Task: estimate the r²SCAN result for the Ge(110)/IrGa interface.
Answer: energy per unit interface area 0.71 J m⁻²

Q: What does r²SCAN give for Y3Au2 on ZnTe(110)?
A: The energy per unit interface area is -0.74 J m⁻².

Q: What does r²SCAN give for the AlGaN2(000-1)/YNi3 interface?
A: The energy per unit interface area is 1.04 J m⁻².

Task: estimate the r²SCAN result for the Si(110)/Ni3Si interface, with Y segregation.
Answer: energy per unit interface area 0.14 J m⁻²

Q: What does r²SCAN give for Ta2Si on Si(111), with segregated Sb?
A: The energy per unit interface area is 1.49 J m⁻².

Task: estimate the r²SCAN result for the O-terminated diamond(110)/Pt interface.
Answer: energy per unit interface area 3.40 J m⁻²

Q: What does r²SCAN give for the H-terminated diamond(111)/RuSb interface?
A: The energy per unit interface area is -0.43 J m⁻².

Task: estimate the r²SCAN result for the Si(100)/Er5Si3 interface.
Answer: energy per unit interface area 0.71 J m⁻²

Q: What does r²SCAN give for the H-terminated diamond(111)/CoSi interface?
A: The energy per unit interface area is 1.10 J m⁻².

Task: estimate the r²SCAN result for the Cd2SeTe(110)/AuGa2 interface.
Answer: energy per unit interface area 0.55 J m⁻²

Task: estimate the r²SCAN result for the Si(111)/YPd3 interface.
Answer: energy per unit interface area 0.39 J m⁻²

Task: estimate the r²SCAN result for the diamond(111)/YRh interface.
Answer: energy per unit interface area 2.81 J m⁻²

Task: estimate the r²SCAN result for the Si(100)/α-FeSi2 interface, with S segregation.
Answer: energy per unit interface area 1.02 J m⁻²

Task: estimate the r²SCAN result for ZrVSi on AlN(0001).
Answer: energy per unit interface area 1.91 J m⁻²

Task: estimate the r²SCAN result for the Ge(111)/ScB2 interface.
Answer: energy per unit interface area 1.50 J m⁻²

Task: estimate the r²SCAN result for the BeTe(110)/Nb interface.
Answer: energy per unit interface area 0.35 J m⁻²

Task: estimate the r²SCAN result for the InGaP2(110)/ScGe interface.
Answer: energy per unit interface area -0.15 J m⁻²

Q: What does r²SCAN give for the c-BN(001)/TiB interface?
A: The energy per unit interface area is 3.51 J m⁻².

Q: What does r²SCAN give for the AlSb(110)/La interface?
A: The energy per unit interface area is -2.87 J m⁻².

Task: estimate the r²SCAN result for the BAs(001)/La2Sn5 interface.
Answer: energy per unit interface area -0.13 J m⁻²

Task: estimate the r²SCAN result for the Ge(100)/RhTe2 interface.
Answer: energy per unit interface area 0.78 J m⁻²

Q: What does r²SCAN give for the c-BN(001)/Pt3Ga interface?
A: The energy per unit interface area is 3.97 J m⁻².

Task: estimate the r²SCAN result for the c-BN(110)/Sc3Si5 interface.
Answer: energy per unit interface area 3.02 J m⁻²

Q: What does r²SCAN give for the AlN(0001)/NiSi interface?
A: The energy per unit interface area is 2.19 J m⁻².